CoCuSi2 (Pmc21), (010) surface, 16.9 Å film by DFT-r2SCAN → electronic DOS in a window of about ±0.2 eV centered on the Fermi energy 0.397 states/eV per atom
thiospinel CuTi2S4 (Fd-3m) by DFT-PBEsol → ΔH_f -1.24 eV atom⁻¹